Within r²SCAN, B2 O4 Pd1 (space group I-42d) is found to have an electron Frohlich coupling of 1.11, an electron polaron binding of 133 meV, an electron polaron mass of 1.6 m_e, a hole Frohlich coupling of 2.02 and a mean longitudinal polar phonon of 118 meV.